Calculated properties

| compound | space group | case | theory | Ca–S nearest-neighbour bond length for charge 0 [angstrom] | displacement of Ca from the lattice site in charge state 0 [angstrom] |
|---|---|---|---|---|---|
| ordered ZnSe0.25S0.75 | P-43m | Ca substituting for Zn, atomically ordered alloy | HSE06 hybrid DFT | 2.61 | 0.10 |